First-principles data

HSE06 hybrid DFT gives rhombohedral In5N2P2Sb (No. 160) a theoretical VBM–CBM gap of 0.00 eV. DFT-LDA gives Ba2Ag2Se3 (C2/m) a theoretical VBM–CBM gap of 0.91 eV. Measurements on SnTe (rock salt) find a band gap of 0.18 eV (300 K, direct). HSE06 hybrid DFT gives hexagonal SnTe (No. 194) a theoretical VBM–CBM gap of 0.61 eV. AK13 predicts that tetragonal As2Ba2Mg2O (No. 139) has a theoretical VBM–CBM gap of 1.36 eV.